Calculated properties

| Crystal | Space group | Functional | DOS near EF (about ±0.4 eV) [states/eV per atom] |
|---|---|---|---|
| Nb2MoO6 | P42/mnm | LDA | 0.390 |
| Au2CuSn3 | Cmc2_1 | PBE | 0.372 |